formula & system & method & remark & added area-specific resistance vs. the undoped boundary [fΩ m²] & area-specific resistance [fΩ m²] & mean electron reflectance [%] & ballistic Landauer conductance per unit area [×10¹⁵ S/m²] \\
\hline
Si at the Σ13 (510)[001] symmetric tilt grain boundary in fcc Al & substituting for Al, 0.82 solute atoms per nm² & LAK + Landauer transport & the same calculation in r2SCAN missed its lab check on pure metals' clean boundaries; may not be converged & -0.005 & 0.300 & 30.0 & 1.000 \\
W at the Σ9 (221)[1-10] symmetric tilt grain boundary in fcc Ir & substituting for Ir, 1.13 solute atoms per nm² & PBEsol + spin-orbit coupling + Landauer transport & the same calculation in r2SCAN missed its lab check on pure metals' clean boundaries; may not be converged & 0.055 & 0.726 & 57.6 & 0.7935 \\
Sn at the symmetric tilt GB in hcp Ru with boundary plane (11$\bar{2}$3) and tilt axis [1$\bar{1}$00] & taking the place of ruthenium atoms, 3.63 solute atoms per square nanometre & r²SCAN + Landauer transport & this method missed its lab check on pure metals' clean boundaries; may not be converged & 0.045 & 0.694 & 54.7 & 0.7884 \\
P substituting for Si at the (101) twin boundary in C54 TiSi2 & 1.24 solute atoms per nm², with a the shortest axis and c the longest & PBEsol + Landauer transport & the same calculation in r2SCAN missed its lab check on pure metals' clean boundaries; the solute hardly binds there; the solute's site lies off the boundary plane; may not be converged & 0.106 & 1.08 & 40.9 & 0.3800 \\
Al impurity at the bcc W Σ5 (310)[001] symmetric tilt GB & taking the place of tungsten atoms, 3.15 solute atoms per square nanometre & PBEsol + Landauer transport & the same calculation in r2SCAN missed its lab check on pure metals' clean boundaries; may not be converged & 0.33 & 1.36 & 56.5 & 0.4145 \\
Zn substituting for Cu at the Σ5 (310)[001] symmetric tilt grain boundary in θ-CuAl2 & 1.1 solutes per nm² of boundary & LAK + Landauer transport & the same calculation in r2SCAN missed its lab check on pure metals' clean boundaries; may include another fault beside the boundary; the solute hardly binds there; the solute's site lies off the boundary plane; may not be converged & 0.015 & 0.539 & 32.9 & 0.6103 \\
Si-decorated Σ7 twist boundary on (111) in face-centered cubic Cu & taking the place of copper atoms, 2.58 solute atoms per square nanometre & r²SCAN + Landauer transport & this method missed its lab check on pure metals' clean boundaries; the solute changed the boundary's structure; may not be converged & 0.066 & 0.170 & 15.9 & 0.9372 \\
CsCl-type NiAl bicrystal with Mn-for-Al substitution at its Σ5 (210)[001] symmetric tilt boundary & 2.73 solutes per nm² of boundary & r²SCAN + Landauer transport & this method missed its lab check on pure metals' clean boundaries; what a magnetic solute adds depends strongly on the functional; may not be converged & 0.112 & 0.929 & 48.6 & 0.5230 \\